We ran r2SCAN ΔSCF on r2SCAN+rVV10 geometries on a surface Hf atom (bonded to 5 O, and to O of the adsorbate; 2.4 Å below the adsorbate-free surface's top heavy atom) beside reacted HCHO (turned into CH3O2 (with OH from the slab, on Hf)) on amorphous HfO2 with 6.7 OH per nm² (coverage 0.84 per nm²) (remark: its lab check passed, but had no case like this; one small patch, and a learned potential made the glass; other products may be lower; less sure for a transition metal in a compound) and found that its Hf 4f7/2 CLS relative to the substrate component is 0.37 eV, its Hf 4f7/2 XPS shift due to initial-state effects, measured from the substrate's own peak is 0.15 eV and its final-state component of the Hf 4f7/2 CLS (referenced to the substrate line) is 0.22 eV.